amorphous InGaZnO4 of low density (5.53 g/cm³), O atom (neighbours Zn at 1.84 Å (which has 4 O), Zn at 1.87 Å (4 O), In at 2.11 Å (5 O)), defect-free, quenched sample 3, 1 eV broadening, energy scale calibrated to ZnO's measured peak | LAK with a full core hole on r²SCAN geometries (remark: not checked against measurements; a learned potential made the glass) | O K-edge XAS peak cross-section (1st of 5 peaks): 0.78 Mb | O K-edge XAS peak cross-section (peak 2 of 5): 0.90 Mb | O K-edge XANES intensity at the top of peak 3 of 5 (as a cross section): 0.62 Mb | cross section at the 4th of 5 maxima in the O K-edge XANES: 0.42 Mb | cross section at the 5th of 5 maxima in the O K-edge XANES: 0.48 Mb